DFT results

Formula  Space group  Case  Theory  Remark  Photon energy at which absorption reaches 1 per μm [eV]
Tl4Y7UCl28  P1  gap: HSE06, wavelength: 589, thickness: 500  r2SCAN+rVV10 with independent particles and HSE06's gap, where absorption reaches 1 per μm  -  2.64
Ca9CdO10  Cmmm, #65  gap: HSE06, wavelength: 589, thickness: 500  r2SCAN with independent particles and HSE06's gap, where absorption reaches 1 per μm  by direct transitions alone, 0.66 eV above the indirect gap  4.46
LaMgBePN4  P1, #1  gap: HSE06, wavelength: 589, thickness: 500  r2SCAN with independent particles and HSE06's gap, where absorption reaches 1 per μm  by direct transitions alone, 0.24 eV above the indirect gap  3.96
ordered In1.5Al0.5O3  R-3, #148  gap: HSE06, wavelength: 589, thickness: 500  r2SCAN with independent particles and HSE06's gap, where absorption reaches 1 per μm  by direct transitions alone, 0.54 eV above the indirect gap  3.87